DFT results

PBEsol on HSE06 geometries gives Fe_i in gallium monoarsenide (charge +2, spin 2, about C3v symmetry, nucleus: Ga with 4 As at 2.43 to 2.52 Å and 1 Fe at 3.00 Å, 3.0 Å from the atom with the most spin, mean of 3 alike) (remark: the isotropic part lacks core polarization) an A_iso(⁶⁹Ga) of 6.17 MHz and an anisotropic part (A∥ − a_iso)/2 of the ⁶⁹Ga hyperfine interaction of 0.22 MHz.
r2SCAN on HSE06 geometries predicts that a Ti_Ga-Be_Ga pair in β-gallia (charge +1, spin 1/2, on the Ga site with 4 O at a mean 1.84 Å and the Ga site with 6 O at a mean 2.00 Å, about Cs symmetry, nucleus: Ga with 6 O at 1.91 to 2.10 Å, 2.1 Å from the atom with the most spin, mean of 2 alike) (remark: the isotropic part lacks core polarization; in a test radical the isotropic part was over 25% off the all-electron value) has an A_iso(⁶⁹Ga) of -48.1 MHz and an anisotropic part (A∥ − a_iso)/2 of the ⁶⁹Ga hyperfine interaction of -1.12 MHz.